Calculated properties

According to r²SCAN+U+rVV10, CuFeGaGeO6 (space group Cm) has a volume of 10.8 Å³ per atom.

At the r²SCAN level, Zn2Al2O5 (space group C2/m) shows a volume of 9.8 Å³ per atom.

According to r²SCAN+U, MnFe3In4O12 (space group P-6m2) has a volume of 11.8 Å³ per atom.

At the r²SCAN level, MgPt3Al5 (space group Imm2) shows a volume of 17.5 Å³ per atom.

At the r²SCAN+rVV10 level, PdIn2SiSe6 (space group P31) shows a volume of 26.7 Å³ per atom.

According to r²SCAN, BaSn2AsN (space group P-1) has a volume of 33.6 Å³ per atom.

At the r²SCAN level, MoRh2Cu (space group Cmcm) shows a volume of 13.6 Å³ per atom.

According to r²SCAN, BaTiSnO5 (space group R3m) (no spin) has a volume of 12.7 Å³ per atom.

At the r²SCAN level, MoGaSi2 (space group P42/mnm) shows a volume of 17.6 Å³ per atom.

At the r²SCAN+rVV10 level, Ti2WO7 (space group P21) shows a volume of 10.8 Å³ per atom.

According to r²SCAN, TaFe3Ru4 (space group P-6m2) has a volume of 13.6 Å³ per atom.

According to r²SCAN+rVV10, Sc2Se3 (space group C2/m) has a volume of 23.8 Å³ per atom.